trigonal HfZrCN [P3m1, #156], 4/4 superlattice | PBE (remark: doubtful: it includes the strain energy of another functional's geometry) | ΔE_f -1.33 eV atom⁻¹
ZrNbN2 [C2/m] | AM05 | ΔE_f -1.73 eV atom⁻¹
rhombohedral TlGaSeTe [R3m, #160] | PBE+D3(BJ) | ΔE_f -0.18 eV atom⁻¹
rhombohedral AuBiPCl [R3m, #160] | rSCAN (remark: doubtful: it includes the strain energy of another functional's geometry) | ΔE_f -0.05 eV atom⁻¹
monoclinic ordered Hf0.5Ti0.5C [C2/m, #12] | PBE | ΔE_f -0.90 eV atom⁻¹
NbNI, two-dimensional structure | MACE-MPA-0 (machine-learned potential) (remark: doubtful: it includes the strain energy of another functional's geometry) | ΔE_f -0.30 eV atom⁻¹
monoclinic copper nickel indium antimonide CuNiInSb [P21, #4], 2/2 superlattice | PBE | ΔE_f -0.06 eV atom⁻¹
orthorhombic NbMoSSe3 [Pmm2, #25] | LDA (remark: doubtful: it includes the strain energy of another functional's geometry) | ΔE_f -0.89 eV atom⁻¹
tetragonal vanadium tantalum oxide VTaO4 [I-4m2, #119] | PBE (remark: doubtful: it includes the strain energy of another functional's geometry) | ΔE_f -2.64 eV atom⁻¹
tetragonal intermetallic NiPd [P4/mmm, #123], 3/3 superlattice | MACE-MPA-0 (machine-learned potential) | ΔE_f 0.02 eV atom⁻¹
trigonal tantalum tin lead sulfide Ta2SnPbS4 [P-3m1, #164], 1/1 superlattice | PET-MAD-S 1.6 (machine-learned potential) | ΔE_f -1.00 eV atom⁻¹
orthorhombic scandium orthoniobate [Cmmm, #65] | PBE | ΔE_f -3.02 eV atom⁻¹
monoclinic magnesium cadmium mercury selenide MgCdHg4Se6 [C2, #5], 2/2 superlattice | PBEsol | ΔE_f -0.39 eV atom⁻¹
tetragonal ordered ZnSe0.5S0.5 [P-4m2, #115] | PBE | ΔE_f -0.75 eV atom⁻¹
orthorhombic ordered Mg0.5Zn0.5Se [Pmc21, #26], 3/3 superlattice | BLYP+D3 | ΔE_f -1.15 eV atom⁻¹
monoclinic TaNbAsP [Cm, #8], 1/1 superlattice | LDA (remark: doubtful: it includes the strain energy of another functional's geometry) | ΔE_f -0.86 eV atom⁻¹
AgSn [R-3m] | PBE (remark: doubtful: it includes the strain energy of another functional's geometry) | ΔE_f 0.09 eV atom⁻¹
Sn2STe [Pm] | r2SCAN (remark: doubtful: it includes the strain energy of another functional's geometry) | ΔE_f -0.32 eV atom⁻¹
tetragonal intermetallic AgIr [P4/nmm, #129], 2/2 superlattice | PBE | ΔE_f 0.19 eV atom⁻¹
trigonal ordered In0.5Ga0.5Sb [P3m1, #156] | PET-OMat-S (machine-learned potential) | ΔE_f -0.10 eV atom⁻¹
monoclinic Mg2CdZnSe2S2 [C2/m, #12], 2/2 superlattice | r2SCAN | ΔE_f -1.08 eV atom⁻¹
diindium tritelluride, two-dimensional structure | PET-OMAD-S (machine-learned potential) (remark: doubtful: it includes the strain energy of another functional's geometry) | ΔE_f -0.22 eV atom⁻¹
trigonal sodium titanium oxide NaTi2O3 [P-3m1, #164] | revPBE (remark: doubtful: it includes the strain energy of another functional's geometry) | ΔE_f -2.27 eV atom⁻¹
InSbSe2Te, sheet | PBE+D4+SOC (remark: doubtful: it includes the strain energy of another functional's geometry) | ΔE_f -0.26 eV atom⁻¹